compound, symmetry, case, experimental value, functional, remark, result
Ni₃In₂Ge, #191, -1.6% biaxial strain in the (11-20) plane, -, PBEsol, -, average volume per atom 15.6 A^3/atom
ordered Mg₀.₂Cd₀.₄Hg₀.₄Te, #160, "+2% biaxial strain in the (0001) plane, other dimensions held", -, B3LYP, "doubtful: the k-mesh, or the interpolation on it, may be too coarse", computed minimum direct band gap 0.836 eV
BeCd₂O₃, #44, -1.6% biaxial strain in the (001) plane, -, r2SCAN, -, computed bandgap 0.91 eV
GaAs, #136, -, "GaAs (phase not stated): band gap = 1.42 eV (300 K, from Varshni fit)", SCAN+rVV10, -, computed bandgap 0.77 eV